At the PBEsol level, Pb6SnTe7 (R-3m) shows an arithmetic mean of the Voigt and Reuss shear moduli of 27.84 GPa, a Young's modulus E in the Hill approximation of 69.26 GPa, a C$_{11}$ of 80.90 GPa, a C$_{12}$ of 19.39 GPa and a C$_{13}$ of 34.99 GPa.

At the optPBE-vdW level, TiRu$_2$PtAl$_2$ (Cmmm) shows a lowest optical phonon frequency at Γ (imaginary shown as negative) of 105.8 1/cm.